Computed values

the reaction N2O* → NO* + N* on Mo(110) with 1.1 toluene per nm² preadsorbed (cell cross-section 1.75 nm^2) was studied in rev-vdW-DF2, where its d_TS(N–N) of the breaking bond equals 1.56 Å, its magnitude of the TS imaginary frequency with the slab atoms held fixed equals 141 1/cm, its Bader charge on the adsorbate in the transition state (net) equals -1.51 e and its zero-point energy correction to the forward activation energy equals -0.02 eV. the reaction N2H4* → 2 NH2* on Ru(0001) precovered with 5.9 C2H5 per nm² (1.02 nm² cell) was studied in rev-vdW-DF2, where its d_TS(N–N) of the breaking bond equals 1.84 Å, its magnitude of the TS imaginary frequency with the slab atoms held fixed equals 426 1/cm, its Bader charge on the adsorbate in the transition state (net) equals -0.10 e and its zero-point energy correction to the forward activation energy equals -0.11 eV.